{"compound": "ZrMo2N3", "space_group": "P6322", "method": "LDA", "a-axis length [Å]": 5.013, "cell parameter along the c axis [Å]": 5.705, "mass per unit volume [g cm⁻³]": 8.697, "mean nearest-neighbour distance [Å]": 2.182, "closest atom–atom distance [Å]": 2.167}
{"compound": "monoclinic Al2Mg5", "space_group": "C2/m", "method": "PET-MAD-S 1.6 (machine-learned potential)", "atomic volume [Å^3/atom]": 21.1}
{"compound": "hexagonal Ni3Mo2P", "space_group": "P6_3/mmc", "method": "PBEsol", "atomic volume [Å^3/atom]": 11.7}
{"compound": "cubic ZrHf3N4", "space_group": "Pm-3m", "system": "S_N defect (next to 4 Hf and 2 Zr), 1 in 16", "method": "AM05", "average DOS within approximately ±0.4 eV of the Fermi level [states/eV per atom]": 0.298}
{"compound": "CsCl-type FeCo(110) surface", "system": "5.9 Å film", "method": "PBE", "remark": "doubtful", "spin polarization near E_F [%]": -53.42}
{"compound": "tetragonal AlCuPt2", "space_group": "P4/mmm", "system": "V_Pt (q = 0) defect, 32-atom cell, from the pure elements", "method": "PBEsol", "formation energy E_f [eV]": 2.11}
{"compound": "triclinic Nb3HfSr4O12", "space_group": "P-1", "method": "PBEsol", "average DOS within approximately ±0.4 eV of the Fermi level [states/eV per atom]": 0.240, "mixing enthalpy with respect to Pnma SrHfO3 and Pnma SrNbO3 [meV atom⁻¹]": 17.73}
{"compound": "wurtzite AlN", "space_group": "P63mc", "system": "neutral O interstitial, 36-atom cell, N-rich", "method": "SevenNet-0+D3(BJ) (machine-learned potential)", "formation energy E_f [eV]": 1.42}
{"compound": "ZnTe", "system": "As_Te defect, 25% As", "method": "PBE", "a-axis length [Å]": 6.034, "avg. dopant–NN distance (4 neighbors) [Å]": 2.450, "ΔV/V (per-atom volumes) [%]": -6.146}
{"compound": "Mn2Sb", "space_group": "P4/nmm", "system": "(100) surface, 3.9 Å film", "method": "PBEsol", "remark": "not the ground state", "surface energy σ [J/m²]": 1.30}
{"compound": "tetragonal AlFe6AsN2(100) surface", "space_group": "I-42m", "system": "5.2 Å film", "method": "PBEsol", "workfunction [eV]": 4.18}
{"compound": "orthorhombic TiHf2N3", "space_group": "Immm", "method": "PET-MAD-S 1.6 (machine-learned potential)", "mixing enthalpy with respect to Fm-3m HfN and Fm-3m TiN [meV atom⁻¹]": 2.856}